Calculations on Si3C (Imm2) with GFN1-xTB (tight binding) yield a mean density of states in a window of roughly ±0.4 eV centred on EF of 0.144 states/eV per atom.
Calculations on YAl3N4 (Cmmm) with DFT-PBEsol yield a bulk modulus B0 of 221 GPa.